Calculated properties

r²SCAN gives La<sub>2</sub>AlIrO<sub>6</sub>(011) surface in No. 14 a surface energy γ of 1.76 J/m2. HSE gives AlCrV<sub>2</sub>O<sub>6</sub> in No. 146 a max. atomic moment of 2.43 μ_B, a μ<sub>0M</sub> of 0.00 T and an energy gain of the FM state over the most stable alternative spin configuration of -17 meV per magnetic atom. HSE predicts that Li<sub>4</sub>ZnTeO<sub>6</sub> in No. 70 has a theoretical smallest direct band-gap energy E<sub>g</sub>,dir of 4.40 eV, a density of 4.79 g cm⁻³ and an E<sub>hull</sub> (compound itself excluded from the hull) of 10 meV per atom. r²SCAN gives ScZr2Ge3 in Cmcm a theoretical band-gap energy of 0.00 eV. r2SCAN+rVV10 gives GeSiS<sub>3</sub> in No. 2 a density of 2.76 g cm⁻³, an E<sub>hull</sub> (compound itself excluded from the hull) of 33 meV per atom and a cohesive energy of 4.15 eV atom⁻¹. r2SCAN+rVV10 predicts that In<sub>2</sub>V<sub>3</sub>Cl<sub>8</sub> in No. 12 has a max. atomic moment of 2.43 μ_B, a μ<sub>0M</sub> of 0.00 T and an energy gain of the FM state over the most stable alternative spin configuration of -29 meV per magnetic atom. r²SCAN predicts that AgPd7O12 in P2/m has a max. atomic moment of 0.18 μ_B, a μ<sub>0M</sub> of 0.03 T, a modulus of the electron spin polarization P(E<sub>F</sub>) of 22 % and an energy gain of the FM state over the most stable alternative spin configuration of 6 meV per magnetic atom. GGA-PBEsol gives TaNb<sub>2</sub>O<sub>6</sub> in No. 136 a shear elastic modulus of 102 GPa and an elastic modulus (E) of 267 GPa. r2SCAN+D4 gives SbAsOSeS in No. 14 a K<sub>0</sub> of 21 GPa. r²SCAN gives Zr<sub>3</sub>TlB<sub>5</sub> in No. 166 (treated as non-magnetic) a cell volume per atom of 12.6 A^3/atom. r2SCAN+rVV10 predicts that SbTe<sub>5</sub>(10-2) surface in No. 10 (remark: perhaps lowered by a distortion) has a surface energy γ of 0.30 J/m2. r2SCAN+rVV10 gives Ba<sub>2</sub>InSb<sub>2</sub>F(100) surface in No. 132 a surface energy γ of 0.55 J/m2. HSE predicts that CuHf<sub>2</sub>N<sub>3</sub> in No. 166 has a net spin moment of 0.00 μB per atom. r2SCAN+rVV10 predicts that Cu3VTe4 in P-42m has an energy cost of the most favourable interchange of two atoms of different species of 0.85 eV. r²SCAN gives NdVO3 in Pnma an E<sub>form</sub> of -3.24 eV atom⁻¹. r²SCAN gives Fe7Co11 in Cmmm a max. atomic moment of 3.05 μ_B, a μ<sub>0M</sub> of 2.33 T, a modulus of the electron spin polarization P(E<sub>F</sub>) of 54 % and an energy gain of the FM state over the most stable alternative spin configuration of 34 meV per magnetic atom. r2SCAN+rVV10 predicts that La<sub>2</sub>Th in No. 139 has a shear elastic modulus of 22 GPa and an elastic modulus (E) of 54 GPa. HSE predicts that Na<sub>8</sub>GdGa<sub>6</sub>Ge<sub>5</sub>O<sub>24</sub>(CH<sub>4</sub>)(BH<sub>4</sub>) in No. 3 has a theoretical smallest direct band-gap energy E<sub>g</sub>,dir of 4.67 eV. r²SCAN gives Y<sub>3</sub>CuSnS<sub>7</sub> in No. 173 a cell volume per atom of 21.4 A^3/atom. r²SCAN predicts that Mo<sub>5</sub>N<sub>6</sub>(11-24) surface in No. 193 has a surface energy γ of 2.05 J/m2. r²SCAN predicts that the (20-21) surface of ReIr3 in P63/mmc has a WF of 5.36 eV. r²SCAN gives the (0001) surface of SrMnTeO6 in P312 (on: anion) an energy of adsorption E<sub>ad</sub> of H bound to an anion of -0.55 eV. r²SCAN gives Ta<sub>8</sub>Au<sub>4</sub>N<sub>3</sub> in No. 10 a theoretical band-gap energy of 0.00 eV. r²SCAN predicts that Ta3In2C2 in P-3m1 has a K<sub>0</sub> of 176 GPa. r²SCAN predicts that MnAl<sub>2</sub>B in No. 59 has a net spin moment of 0.00 μB per atom. r²SCAN gives Nb<sub>2</sub>Pt<sub>3</sub> in No. 139 a density of 15.72 g cm⁻³, a cohesive energy of 6.32 eV atom⁻¹ and a DOS at the Fermi level of 0.871 per eV per atom. r2SCAN+U predicts that Mg<sub>3</sub>Ni<sub>4</sub>O<sub>8</sub>(01-12) surface in No. 166 (on: anion) has an energy of adsorption E<sub>ad</sub> of H bound to an anion of -1.79 eV. r²SCAN gives Ta<sub>3</sub>Co<sub>2</sub>PtAu(001) surface in No. 65 a surface energy γ of 2.11 J/m2. HSE gives Bi15CuTi15MoO56 in P1 a theoretical band-gap energy of 1.66 eV. r²SCAN gives NiCu<sub>2</sub>Be<sub>3</sub>(10-13) surface in No. 164 (treated as non-magnetic) a surface energy γ of 2.20 J/m2. HSE predicts that ordered Sr<sub>0.2</sub>Ca<sub>0.8</sub>O in No. 12 has a theoretical band-gap energy of 5.16 eV. r²SCAN predicts that SiAs<sub>2</sub>O<sub>7</sub> in No. 4 has an ε<sub>∞</sub> (r2SCAN) of 2.97.